First-principles data

Crystal; Symmetry; System; Functional; Remark; Result
L12 Ni3Sn; Pm-3m; Be substituting for Ni, 1 in 24; PBEsol; -; density of states N(E) averaged over approximately EF ± 0.4 eV 0.543 states/eV per atom
In2Sb4Te9; Cm; sheet, 1 layer; sX-LDA; -; calculated band gap Eg 0.75 eV
MoNi2Si2; P4/mbm; -; MACE-MPA-0 (machine-learned potential); -; E_form -0.39 eV per atom
RbCrO3Cl; P2_1/c; neutral Li_i center, simulation box of 24 atoms; MGGAC; -; "calculated largest eigenvalue gap in the neighborhood of the Fermi level 2.319 eV; calculated energy gap between occupied and unoccupied states 0.000 eV"
Ag5Pb2O6; P-31m; neutral V_Ag center (6-fold site), simulation box of 26 atoms; r2SCAN; -; "mean radial displacement of the defect's first coordination shell (positive outward) 0.089 Å; max. displacement of host atoms 0.089 Å"
(110) KNa2P surface; Fm-3m; film thickness 12.7 Å; PBEsol; -; EA 2.66 eV
Pt2Si3; P6_3/mmc; -; OFR2; -; density of states N(E) averaged over approximately EF ± 0.4 eV 0.281 states/eV per atom
Hf4ZrSe8Te2; P3m1; neutral Te_Se center (site 3 of 8), 45-atom cell, chemical potentials of the pure elements; rev-vdW-DF2; doubtful: it includes the strain energy of another functional's geometry; formation energy E_f 0.79 eV